crystal	case	method	remark	result
the reaction Ta(CH3)3Cl2* → Ta(CH2)(CH3)2Cl2* + H* on Al-terminated Al3Ta(110) precovered with 5.0 C2H5 per nm²	1.4 nm² cell	rev-vdW-DF2	this method missed its lab check on clean surfaces' barriers; the layer rearranges into a higher form than its reference, and a lower one may exist; a lower path may have been missed	activation barrier relative to the adsorbed reactant 2.04 eV; saddle-point energy with respect to the gaseous reactant 1.62 eV
surface decomposition of SiFI2* to SiI2* + F* on the Si termination of Mo5Si3(110)	-	optB88-vdW//rev-vdW-DF2	the same calculation in rev-vdW-DF2 missed its lab check	activation barrier relative to the adsorbed reactant 0.71 eV
the reaction Ni(CH2CHCH2)(Cp)* → Ni(Cp)* + CH2CHCH2* on Si-terminated NiSi2(111) precovered with 5.2 H per nm²	1.15 nm² cell	optB88-vdW//rev-vdW-DF2	the same calculation in rev-vdW-DF2 missed its lab check on clean surfaces' barriers; the layer rearranges into a higher form than its reference, and a lower one may exist; DFT didn't follow the whole path	activation barrier relative to the adsorbed reactant 0.48 eV; saddle-point energy with respect to the gaseous reactant -1.18 eV; TS energy shift, covered minus clean surface, gas-referenced 0.41 eV
reaction CN* → C* + N* on Ru/Si-terminated CsCl-type RuSi(110) precovered with 14.4 Si per nm²	lateral cell area: 0.97 nm²	RPBE//rev-vdW-DF2	the surface itself rearranges; an adsorbed state may be short-lived; only an estimate, as no saddle converged	activation barrier relative to the adsorbed reactant 2.00 eV
HCOOH(ads) → COOH(ads) + H(ads) on Ru(0001) with 1.3 nm⁻² of preadsorbed 1,5-cyclooctadiene	1.59 nm² cell, cod: 1,5-cyclooctadiene	RPBE//rev-vdW-DF2	-	activation barrier relative to the adsorbed reactant 0.50 eV; ETS − E(separately adsorbed products) 1.26 eV
HfNI(ads) → HfI(ads) + N(ads) on HfN(100) (Hf/N termination)	-	optB88-vdW//rev-vdW-DF2	the same calculation in rev-vdW-DF2 missed its lab check	activation barrier relative to the adsorbed reactant 3.45 eV
elementary step CH3OH* → CH3* + OH* on Rh(111) at an F precoverage of 11.9 nm⁻²	lateral cell area: 1.01 nm²	optB88-vdW//rev-vdW-DF2	the same calculation in rev-vdW-DF2 missed its lab check on clean surfaces' barriers	activation barrier relative to the adsorbed reactant 2.93 eV; ETS − E(separately adsorbed products) 1.71 eV; saddle-point energy with respect to the gaseous reactant 1.43 eV; TS energy shift, covered minus clean surface, gas-referenced 0.30 eV
reaction Mo(CH2CHCH2)Cp(CO)2* → Mo(CH2CCH2)Cp(CO)2* + H* on Mo(321) precovered with 10.8 O per nm²	lateral cell area: 1.67 nm²	rev-vdW-DF2	this method missed its lab check on clean surfaces' barriers; an adsorbed state may be short-lived; it may split as it lands	activation barrier relative to the adsorbed reactant 1.24 eV